Crystal & Space group & Case & Theory & Result \\
\hline
tetragonal C2Hf3V2 & I4/mmm, #139 & bands: pbesol & PBEsol+Gutzwiller & Gutzwiller mass enhancement m*/m 1.10; electronic specific heat coefficient per formula unit (Gutzwiller approximation) 21.8 mJ/(mol K²); √⟨m_z²⟩ on the most magnetic site (DFT+Gutzwiller) 1.79 μ_B \\
tetragonal Co2Pd5Sc4Sn4 & P-42m, #111 & - & r2SCAN+Gutzwiller & Gutzwiller mass enhancement m*/m 1.24; √⟨m_z²⟩ on the most magnetic site (DFT+Gutzwiller) 1.47 μ_B \\
TiCrGe & P-62m & - & PBEsol+Gutzwiller & Gutzwiller mass enhancement m*/m 1.16; electronic specific heat coefficient per formula unit (Gutzwiller approximation) 18.5 mJ/(mol K²); √⟨m_z²⟩ on the most magnetic site (DFT+Gutzwiller) 1.90 μ_B \\